| compound | symmetry | case | method | proportion of lattice thermal conductivity due to interband phonon tunnelling at 300 K (Boltzmann transport, machine-learned interatomic potential) [%] | fractional four-phonon scattering rate Γ4/Γ_tot of heat-carrying phonons at 300 K from the Boltzmann transport equation (BTE) using an ML interatomic potential [%] | phonon mean free path at 50% cumulative lattice thermal conductivity at 300 K (BTE, machine-learning potential) [nm] | MLIP lattice thermal conductivity in the a direction at 300 K from the phonon BTE [W m-1 K-1] | phononic thermal conductivity κph parallel to the crystallographic b axis at 300 K from the BTE with a machine learning potential (MLP) [W m-1 K-1] | κL along c at 300 K (MLIP-BTE) [W m-1 K-1] |
|---|---|---|---|---|---|---|---|---|---|
| Li2HfTiRh2GeSi | R3m | temperature: 300 | Boltzmann equation in PET-OMat, on a structure that the potential relaxed and DFT didn't | 1.54 | 3.6 | 46.4 | 10.26 | 10.26 | 8.35 |
| HgAl2SiAs4 | Pmn21 | temperature: 300, grain: 50 | Boltzmann equation in PET-MAD, on a structure that the potential relaxed and DFT didn't | 1.36 | 9.7 | 162.9 | 7.15 | 6.80 | 8.26 |
| ordered Hg0.25Cd0.75SbAs0.25P0.75 | P2_1, #4 | temperature: 300 | Boltzmann equation in PET-MAD, on a structure that the potential relaxed and DFT didn't | 8.97 | 11.5 | 56.9 | 0.99 | 0.95 | 1.05 |
| NaInSi | F-43m, #216 | temperature: 300 | Boltzmann equation in PET-MAD, on a structure that the potential relaxed and DFT didn't | 1.32 | 6.5 | 43.6 | 4.30 | 4.30 | 4.30 |